Simulation summary

W3P2Se6F6 (P321) was studied in an independent-particle absorption spectrum (r2SCAN+rVV10, shifted to HSE06's gap), where its optical birefringence at 589 nm equals 1.384, its 589 nm refractive index equals 3.30 and its theoretical offset of the absorption edge above Eg equals 0.00 eV. Within an independent-particle absorption spectrum (r2SCAN, shifted to HSE06's gap), Hg3TiMoO2F8 (P21) is found to have an optical birefringence at 589 nm of 0.599, a 589 nm refractive index of 2.13 and a theoretical offset of the absorption edge above Eg of 0.05 eV. Within an independent-particle absorption spectrum (r2SCAN+rVV10, shifted to HSE06's gap), Sn4Br7Cl (Pm) is found to have an optical birefringence at 589 nm of 0.135, a 589 nm refractive index of 2.50 and a theoretical offset of the absorption edge above Eg of 0.13 eV. KSi2P3 (C2/c) was studied in an independent-particle absorption spectrum (r2SCAN+rVV10, shifted to HSE06's gap), where its optical birefringence at 589 nm equals 0.029, its 589 nm refractive index equals 3.06 and its theoretical offset of the absorption edge above Eg equals 0.78 eV. Within an independent-particle absorption spectrum (r2SCAN+rVV10, shifted to HSE06's gap), NaGe2N3 (Cmc2_1) is found to have an optical birefringence at 589 nm of 0.055, a 589 nm refractive index of 2.14 and a theoretical offset of the absorption edge above Eg of 0.18 eV. Within an independent-particle absorption spectrum (r2SCAN+rVV10, shifted to HSE06's gap), ScIn2Cl4F (P4/mmm) is found to have an optical birefringence at 589 nm of 0.015, a 589 nm refractive index of 2.16 and a theoretical offset of the absorption edge above Eg of 0.07 eV. Within an independent-particle absorption spectrum (r2SCAN+rVV10, shifted to HSE06's gap), KCuZrSe3 (Cmcm) is found to have an optical birefringence at 589 nm of 1.064, a 589 nm refractive index of 3.47 and a theoretical offset of the absorption edge above Eg of 0.06 eV. In the lab, NbSbO4 (Pna21) shows a refractive index of 2.419 (stibiocolumbite, single crystal, at 589 nm, middle principal value). NbSbO4 (Pna2_1) was studied in an independent-particle absorption spectrum (r2SCAN, shifted to HSE06's gap), where its optical birefringence at 589 nm equals 0.044, its 589 nm refractive index equals 2.41 and its theoretical offset of the absorption edge above Eg equals 0.10 eV. Within an independent-particle absorption spectrum (r2SCAN, shifted to HSE06's gap), Nb3O7F (Cmm2) is found to have an optical birefringence at 589 nm of 0.137, a 589 nm refractive index of 2.18 and a theoretical offset of the absorption edge above Eg of 1.04 eV. Within an independent-particle absorption spectrum (r2SCAN, shifted to HSE06's gap), Ba3BeO3Te (P6_3/mmc) is found to have an optical birefringence at 589 nm of 0.081, a 589 nm refractive index of 2.06 and a theoretical offset of the absorption edge above Eg of 0.10 eV. TeBr2Cl2 (I-42m) was studied in an independent-particle absorption spectrum (r2SCAN+rVV10, shifted to HSE06's gap), where its optical birefringence at 589 nm equals 0.167, its 589 nm refractive index equals 2.35 and its theoretical offset of the absorption edge above Eg equals 0.01 eV. Within an independent-particle absorption spectrum (r2SCAN+rVV10, shifted to HSE06's gap), SnNbCl7 (Cm) is found to have an optical birefringence at 589 nm of 0.133, a 589 nm refractive index of 2.31 and a theoretical offset of the absorption edge above Eg of 0.08 eV. Hg3SnF6 (Pa-3) was studied in an independent-particle absorption spectrum (r2SCAN, shifted to HSE06's gap), where its optical birefringence at 589 nm equals 0.000. Within an independent-particle absorption spectrum (r2SCAN, shifted to HSE06's gap), InSnF3 (R3m) is found to have an optical birefringence at 589 nm of 0.697, a 589 nm refractive index of 2.36 and a theoretical offset of the absorption edge above Eg of 0.36 eV. Within an independent-particle absorption spectrum (r2SCAN+rVV10, shifted to HSE06's gap), CsBrCl4 (C2/m) is found to have an optical birefringence at 589 nm of 0.784, a 589 nm refractive index of 2.04 and a theoretical offset of the absorption edge above Eg of 0.34 eV. Within an independent-particle absorption spectrum (r2SCAN+rVV10, shifted to HSE06's gap), Rb2Hg3Sn2F12 (C2/m) is found to have an optical birefringence at 589 nm of 0.529, a 589 nm refractive index of 1.85 and a theoretical offset of the absorption edge above Eg of 0.10 eV. SrHgO2 (R-3m) was studied in an independent-particle absorption spectrum (r2SCAN, shifted to HSE06's gap), where its optical birefringence at 589 nm equals 0.359, its 589 nm refractive index equals 1.97 and its theoretical offset of the absorption edge above Eg equals 0.40 eV. Within an independent-particle absorption spectrum (r2SCAN, shifted to HSE06's gap), RbInClF3 (Cmcm) is found to have an optical birefringence at 589 nm of 0.099, a 589 nm refractive index of 1.54 and a theoretical offset of the absorption edge above Eg of 0.42 eV. Within an independent-particle absorption spectrum (r2SCAN, shifted to HSE06's gap), K2In2SiS4 (P21) is found to have an optical birefringence at 589 nm of 0.288, a 589 nm refractive index of 2.58 and a theoretical offset of the absorption edge above Eg of 0.07 eV. LiSbS2 (C2/c) was studied in an independent-particle absorption spectrum (r2SCAN+rVV10, shifted to HSE06's gap), where its optical birefringence at 589 nm equals 0.160, its 589 nm refractive index equals 3.56 and its theoretical offset of the absorption edge above Eg equals 0.39 eV. Cs2SrP6 (P6/m) was studied in an independent-particle absorption spectrum (r2SCAN+rVV10, shifted to HSE06's gap), where its optical birefringence at 589 nm equals 1.148, its 589 nm refractive index equals 3.22 and its theoretical offset of the absorption edge above Eg equals 0.91 eV. Within an independent-particle absorption spectrum (r2SCAN, shifted to HSE06's gap), Na3Hg6Sn4F23 (C2) is found to have an optical birefringence at 589 nm of 0.659, a 589 nm refractive index of 1.88 and a theoretical offset of the absorption edge above Eg of 0.17 eV. In the lab, RbNbB2O6 (phase not stated) shows a refractive index of 1.802 (at 589 nm, greatest principal value). RbNbB2O6 (Pmn21) was studied in an independent-particle absorption spectrum (r2SCAN, shifted to HSE06's gap), where its optical birefringence at 589 nm equals 0.031, its 589 nm refractive index equals 1.79 and its theoretical offset of the absorption edge above Eg equals 0.64 eV. Ba3ReN4F (I4/mcm) was studied in an independent-particle absorption spectrum (r2SCAN, shifted to HSE06's gap), where its optical birefringence at 589 nm equals 0.116, its 589 nm refractive index equals 2.43 and its theoretical offset of the absorption edge above Eg equals 0.31 eV.